Simulation summary

Crystal, Theory, Shortest O–Mo bond length between adsorbate and surface [Å], O-H bond length of the adsorbed species [Å]
OH* on Mo(110), rev-vdW-DF2, 2.14, 0.97